Calculated properties

## amorphous HfO₂ with 6.7×10¹⁴ OH/cm², reaction C8H11O2Si* + H* → C6H6 + C2H6O2Si* at a full inhibitor layer of trimethoxy(phenyl)silane (bound by SiPh(OMe)3 + H* → SiC8H11O2* + CH4O; 2.5 per nm²), in-plane cell area 1.19 nm²
ωB97M-V//r2SCAN+rVV10 results
remark: r2SCAN+rVV10 missed its lab check on layers' densities and losses; one patch of a glass that a learned potential made; other bonds change too
activation barrier: 1.84 eV
reaction energy (to the adsorbed products): -0.50 eV
reaction energy (to the separated products): -0.13 eV
desorption energy of the gaseous product: 0.37 eV

## (2×1)-reconstructed Si(100) with each dimer capped by one OH and one H (OH groups all on the same side of the row), reaction O-H* + Hf(MeCp)2Me(OMe) → O-Hf(MeCp)2Me* + MeOH (Hf(MeCp)2Me(OMe) = methoxo(methyl)bis(methylcyclopentadienyl)hafnium), in-plane cell area 1.18 nm²
rev-vdW-DF2//r2SCAN+rVV10 results
remark: r2SCAN+rVV10 missed its lab check on barriers
activation barrier (from the adsorbed state): 0.48 eV
transition-state energy (relative to the separated reactants): -0.48 eV

## clean (100) surface of TiN, reaction [C5H7N2]* + Mo(CO)6 → [C5H7N2]Mo(CO)5* + CO at a full inhibitor layer of 1,3-dimethylimidazol-2-ylidene (bound by IMe → C5H7N2* + ½ H2; 3.4 per nm²), in-plane cell area 1.78 nm²
rev-vdW-DF2//r2SCAN+rVV10 results
remark: not checked against measurements; from a constrained structure, not a true saddle; its electronic state is in doubt; the adsorbed precursor is ionized, so this holds only at about one per cell
activation barrier (from the adsorbed state): 3.47 eV

## amorphous Si3N4 with 4.3 NH2 and 4.3 NH per nm², carrying the product of N-H* + CoCp2 → N-Co(C5H5)* + CpH, reaction Co(C5H5)* + H2 → CoH* + CpH, in-plane cell area 1.16 nm²
r2SCAN+rVV10 results
remark: not checked against measurements; a bond of the adsorbed molecule is much longer than in the gas; includes a rearrangement of the surface; its edge-sharing tetrahedra may be unusually reactive; one patch of a glass that a learned potential made; the precursor's own reaction is doubtful; the reference surface relaxed to a lower form; the slab has a lower form
activation barrier (from the adsorbed state): 0.71 eV

## amorphous Si₂N₂O (1.7 NH₂/nm², 3.4 OH/nm², 3.4 NH/nm²), reaction N-H* + Hf(MeCp)2Me(OMe) → N-Hf(MeCp)2Me* + MeOH (Hf(MeCp)2Me(OMe) = methoxo(methyl)bis(methylcyclopentadienyl)hafnium), in-plane cell area 1.18 nm²
ωB97M-V//r2SCAN+rVV10 results
remark: r2SCAN+rVV10 missed its lab check on barriers; its edge-sharing tetrahedra may be unusually reactive; one patch of a glass that a learned potential made; the slab has a lower form
activation barrier (from the adsorbed state): 1.41 eV
transition-state energy (relative to the separated reactants): 0.15 eV

## bare cubic TaN(100), distorted, reaction RuCpEt(CO)2 → C9H9O2Ru* + H* (by C-H scission, with the H going to the surface's N; RuCpEt(CO)2 = dicarbonyl(cyclopentadienyl)(ethyl)ruthenium), in-plane cell area 1.54 nm²
optB88-vdW//r2SCAN+rVV10 results
remark: r2SCAN+rVV10 missed its lab check on barriers; a structure isn't fully relaxed; its electronic state is in doubt; the ideal slab's distortion is peculiar to this cell
activation barrier (from the adsorbed state): 1.66 eV
transition-state energy (relative to the separated reactants): -0.99 eV

## α-cristobalite SiO₂(101) surface with 4.9 Cl atoms per nm², reaction Cl* + Hf(NEtMe)4 → NEtMe* + HfCl(NEtMe)3 (Hf(NEtMe)4 = tetrakis(ethylmethylamido)hafnium), in-plane cell area 1.63 nm²
ωB97M-V//r2SCAN+rVV10 results
remark: r2SCAN+rVV10 missed its lab check on barriers; a lower path may exist
activation barrier (from the adsorbed state): 0.84 eV
transition-state energy (relative to the separated reactants): 0.04 eV

## pristine Cu(111), reaction C3H7O* → C3H7* + O* at a full inhibitor layer of isopropanol (bound by iPrOH → C3H7O* + ½ H2; 3.4 per nm²), in-plane cell area 1.48 nm²
r2SCAN+rVV10 results
remark: this method missed its lab check on layers' densities and losses
activation barrier: 1.94 eV